Computed values

DFT-r2SCAN gives a neutral In vacancy in NdRhIn5 (P4/mmm) (site 1c at 0.5 0.5 0, In-rich) a ΔEf of 1.12 eV.
DFT-HSE06 predicts that S incorporated on the O sublattice in cubic lanthanum(III) oxide (remark: further charges may be stable) has a ZPL position for hole capture by a center of charge -1 of 4.56 eV, a reorganization energy for hole capture by the q = -1 defect of 0.86 eV, an average vibrational quantum for hole capture by a center of charge -1 of 46 meV, a lower-bound Huang-Rhys factor for capture of a hole by the defect with charge -1 of 18.7, a classical activation barrier to radiationless hole capture at a centre of charge -1 of 3.96 eV and a luminescence band maximum for radiative capture of a hole by the defect with charge -1 of 3.69 eV.